Computed values

Formula; Space group; System; Method; Remark; Result
w-AlN; -; Y_Al–Zn_Al center, charge +1, spin 1, about C1 symmetry, nucleus: N with 3 Al at 1.91 Å and 1 Zn at 2.19 Å, 3.31 Å from the atom with the most spin; HSE06 hybrid DFT; -; p-orbital spin population in the atom's PAW sphere 0.390 electrons
Bi_1 on clean TaC(100); -; -; transition-state theory on rev-vdW-DF2 with r²SCAN+rVV10's prefactor; the same calculation in r2SCAN+rVV10 missed its lab check on barriers; "single-path hopping rate in the most favourable direction at 25 °C 0.025 s⁻¹; single-path hopping rate in the most favourable direction at 100 °C 14 s⁻¹; single-path hopping rate in the most favourable direction at 250 °C 18000 s⁻¹; single-path hopping rate in the most favourable direction at 400 °C 960000 s⁻¹"
reaction Ru(acac)2(CO)2* + O* → Ru(acac)(CO)2* + CH3C(O)2CHC(CH3)O* on Ru(10-15) precovered with 5.9 O per nm²; -; 1.69 nm² cell, acac: acetylacetonate; r²SCAN+rVV10//rev-vdW-DF2; "the same calculation in rev-vdW-DF2 missed its lab check on clean surfaces' barriers; the barrier may be too high, as the path starts above the reactants' lowest state; the saddle has no imaginary mode on a rigid slab; the layer rearranges into a higher form than its reference, and a lower one may exist; the search may have missed a lower arrangement of the layer; the clean surface was searched harder than the layer; DFT didn't follow the whole path; the clean surface's cell may differ in width; the clean surface's value is doubtful; it binds differently on the clean surface"; difference in gas-referenced transition-state energy between the covered and clean surfaces (covered − clean) 3.34 eV
α-cristobalite SiO2(101) with a single-silanol density of 4.9 nm⁻²; -; "band of the bend of OH bonded to Si (the higher in wavenumber of 2 such; one mode per cell) at the reacting site after the step O-HfI3* + NH3 → O-HfI2(NH2)* + HI (earlier: HfI4 binds at O-H and loses I as HI), 1.6 nm² cell"; r²SCAN+rVV10; "such values missed their lab check in r2SCAN+rVV10; the product may have lower forms"; "harmonic vibrational frequency 1126 cm^-1; harmonic wavenumber with deuterium substituted for hydrogen 833 cm^-1"
oxygen interstitial (O_i) in amorphous In2O3; -; at a site where it rests at charge 0 as a peroxide ion, with O bonded to In at 2.17 Å, In at 2.46 Å, In at 2.46 Å, and O bonded to In at 2.12 Å, In at 2.22 Å; HSE06 hybrid DFT; "a learned potential made the glass; not checked against measurements, and a related check on crystals missed; a single hole may be bound too weakly; one site in one model; may include the glass's own relaxation"; "(-2/-1) defect level below the bottom of the conduction band 0.99 eV; (-2/-1) defect level above the top of the valence band 1.04 eV"
cyclo[CCCHCHCHCH] adsorbed on Ru/Si-terminated CsCl-type RuSi(110) precovered with 12.3 Si per nm²; -; 0.97 nm² cell; rev-vdW-DF2; -; "Bader charge on the adsorbate (net) -1.37 e; work-function difference between the surface with and without the adsorbate -0.38 eV; largest harmonic frequency of the adsorbed species 3095 cm^-1"
monoclinic ZrO2; P21/c, no. 14; Ca_Zr–Cl_O center, charge 0, spin 1/2, on the O site with 3 Zr at a mean 2.09 Å, about C1 symmetry, nucleus: Ca with 6 O at 2.17 to 2.44 Å and 1 Cl at 2.59 Å, part of the defect, 2.31 Å from the atom with the most spin; HSE06 hybrid DFT; "this charge is never the stable one; the isotropic part lacks core polarization"; "a_iso for calcium-43 2.69 MHz; anisotropic ⁴³Ca hyperfine constant b (A∥ = a + 2b) -0.37 MHz"
ZB GaN containing 4.17% beryllium and 4.17% germanium (cation basis); -; stress-free, one quasi-random Ga44Be2Ge2N48 cell; HSE06 on r²SCAN+rVV10 geometries; this method missed its lab check; calculated band gap (counting any defect levels) 3.00 eV
diffusion of the pair of substitutional Cu and a vacancy on Ni sites along the (011) twin boundary in MnP-type NiSi; -; -; DFT (PBEsol); not checked against measurements; "migration energy barrier in the [100] direction 2.41 eV; migration energy barrier in the [01-1] direction 2.41 eV; excess migration barrier over bulk for the easiest direction -0.12 eV; migration barrier in the easiest direction minus the bulk's, plus the segregation energy -0.61 eV"
gaseous BMe3(NMe3); -; name: trimethyl(trimethylamine)boron; binary-encounter-Bethe (BEB) theory on G0W0 levels//ωB97X-D3(BJ); not checked against measurements; electron energy at the ionization cross section maximum 72 eV
reaction Al(N(CH3)2)(EtCp)* → Al(EtCp)* + N(CH3)2* on Al-terminated NiAl(100); -; -; optB88-vdW//rev-vdW-DF2; "the same calculation in rev-vdW-DF2 missed its lab check; an adsorbate's ring lies on the surface, and has nearly left its metal"; intrinsic activation energy of the surface step, from the adsorbed reactant 1.08 eV
the second transition state in the aqueous cleavage of the Hf-O bond of Hf(OH)3-OHf(OH)3 (a cluster model of HfO2) by H2PO4⁻; -; "3 further explicit waters, etchant at 1 mol/L, a path on which the metal first binds the new group; at this point: Hf-O breaks and H transfer"; ωB97M-V/SMD//B3LYP-D4; -; "WBI of the Hf–O bond to the leaving group 0.13; IAO charge on the central Hf atom 1.75 e; IAO partial charge of the leaving oxygen atom -0.70 e"
rock-salt AlN co-doped with 12.5 at.% Li and 12.5 at.% V (cation basis); -; stress-free, one quasi-random Al36Li6V6N48 cell; HSE06 on r²SCAN+rVV10 geometries; not checked against measurements; "valence band edge relative to the wurtzite VBM, with levels aligned at the anions -0.39 eV; CBM relative to wurtzite CBM (aligned at the anions) 0.23 eV"
Nb diffusion along the Σ11 (113)[1-10] symmetric tilt grain boundary in fcc Ir; -; -; RPBE; the same calculation in r2SCAN missed its lab check; "activation energy for diffusion along [1-10] (including any defect formation energy) 2.58 eV; activation energy for diffusion along [33-2] (including any defect formation energy) 3.56 eV; activation energy difference relative to bulk diffusion, along the easiest direction -1.52 eV; difference between grain-boundary and bulk activation energies plus segregation energy (lowest-barrier direction) -1.61 eV"
TiSi2; Cmcm; interstitial B, most stable site, B next to 3 Si and 2 Ti; r2SCAN meta-GGA; -; "q_Bader(B) -2.16 e; QTAIM atomic basin volume of B 12.9 Å³"
non-crystalline In–Ga–Zn oxide with [In]:[Ga]:[Zn] = 1:4:1; -; "O atom (bonded to 3 Ga; 2.66 Å from the defect) at interstitial H (charge -1; as a hydroxyl; nearest metals Ga at 2.4 Å, Zn at 2.4 Å, Ga at 2.5 Å, Ga at 2.5 Å and In at 2.8 Å)"; r2SCAN meta-GGA; "not checked against measurements; a learned potential made the glass; metals trap two of the electrons, and in HSE06 such forms are almost never as stable as charge +1; without the cell's charged background, about 0.2 eV higher per unit of positive charge; with the core hole its sign may differ"; "initial-state O 1s core-level binding energy shift relative to the O average in the defect-free film 0.26 eV; initial-state ΔBE(O 1s) vs. the same atom without the defect -0.12 eV"
acid dissociation [Mn(C3H3O4)(H2O)4]⁺ ⇌ [Mn(C3H2O4)(H2O)4] + H⁺ in water; -; ligand, in any protonation state: malonate; r²SCAN-D4/SMD//B3LYP-D4 with no outer waters and a literature proton hydration energy; "the same calculation in ωB97M-V/SMD missed its lab check; the method's mean absolute error on like measurements is 4.0 log units"; acidity constant pK_a at 25 °C 1.9
clean w-ZnO(10-10); -; reaction GaMe3 → GaMe2* + Me* (dissociative adsorption), 1.34 nm² cell; transition-state theory on r²SCAN+rVV10; "this method missed its lab check on barriers; a lower path may exist"; "lg(k/s⁻¹), adsorbed state → TS, at 100 °C 6.0; lg(k/s⁻¹), adsorbed state → TS, at 200 °C 7.4; lg(k/s⁻¹), adsorbed state → TS, at 300 °C 8.3; lg(k/s⁻¹), adsorbed state → TS, at 400 °C 8.9"
cubic BN; F-43m, no. 216; interstitial antimony (Sb_i) diffusion, path: the lowest for long-range travel, charge -1; DFT (PBEsol); "a rival form or path lies close; not checked against measurements"; "activation volume for migration (positive when the barrier increases with pressure) 5.3 Å³; dE_m/dε for in-plane biaxial strain, (001) plane (ε > 0 in tension, min. over orientations) -409 meV/%; dE_m/dε for in-plane biaxial strain, (001) plane (ε > 0 in tension, max. over orientations) 26 meV/%; minimum strain derivative of the migration barrier over orientations, uniaxial stress along [110] (tensile strain positive) -238 meV/%; highest change in migration barrier per unit tensile strain over all orientations, uniaxial stress along [110] 115 meV/%"
ClF3/Cl/Si0.5Ge0.5(100)-(2×1) with 1 ML Cl, i.e. one Cl per surface dimer atom; -; coverage 0.82 per nm², intact; rev-vdW-DF2//r²SCAN+rVV10; "not checked against measurements; one random arrangement of the alloy; at best metastable, as a reacted form is lower in r2SCAN+rVV10"; adsorption energy, defined as E(adsorbate/surface) − E(surface) − E(free adsorbate) -0.46 eV
pristine Pt(111); -; ordered monolayer of the alkyne C14H26 (R-C≡CH → RCC* + ½ H2, R = dodecyl); r²SCAN+rVV10 on rev-vdW-DF2 geometries; this kind of calculation missed its lab check; surface coverage that minimizes the energy per molecule (out of 3.75, 4.28 and 5) 3.75 molecules/nm²
gaseous SbCl3(SMe2); -; name: trichloro(dimethyl sulfide)antimony; G0W0@ωB97X-D3(BJ)//ωB97X-D3(BJ); -; binding energy of the occupied level numbered 1 from the HOMO, degenerate sets counted once 9.2 eV
3C-SiC; F-43m; Ag on Si's site, 3C polytype, charge -2, spin 1/2, about C3v symmetry, nucleus: Si with 4 C at 1.82 to 1.90 Å, 4.97 Å from the atom with the most spin, mean of 3 alike; DD-PBE0 on HSE06 geometries; the isotropic part lacks core polarization; "Fermi-contact hyperfine coupling a for silicon-29 -3.71 MHz; b(²⁹Si) (A∥ = a + 2b) -0.83 MHz"
trigonal Ni2Al3; P-3m1, no. 164; tin diffusion by exchange with a vacancy, on Al's site, paired with a vacancy of Al; RPBE on r²SCAN geometries; "not checked against measurements; the host rearranges differently round the pair and the lone vacancy; in the lowest pair an atom of Ni has filled the Al vacancy and left its own site empty"; binding energy of the solute–vacancy pair (positive values mean binding) 0.51 eV